Calculated properties

tetragonal YFe$_{4}$Sn$_{6}$ [I-42m]
functional: r²SCAN
average volume per atom: 20.5 A^3/atom

LaYB12 [Fm-3m]
functional: r²SCAN
average volume per atom: 10.0 A^3/atom

monoclinic La$_{3}$AuO$_{6}$ [P2/m]
functional: r²SCAN
average volume per atom: 15.5 A^3/atom

tetragonal ZrOTe [P4/nmm]
functional: r2SCAN+rVV10
average volume per atom: 19.9 A^3/atom

KCu₂UBr₈ (potassium copper uranium bromide) [P1̄]
functional: r2SCAN+U
average volume per atom: 34.1 A^3/atom

orthorhombic AgPdSbSe$_{3}$ [P2$_{1}$2$_{1}$2$_{1}$]
functional: r2SCAN+rVV10
average volume per atom: 23.6 A^3/atom

rhombohedral V$_{3}$Br$_{8}$ [R-3m]
functional: r2SCAN+U+rVV10
average volume per atom: 26.7 A^3/atom

orthorhombic La$_{2}$PdAuZn$_{4}$ [Amm2]
functional: r²SCAN
average volume per atom: 20.2 A^3/atom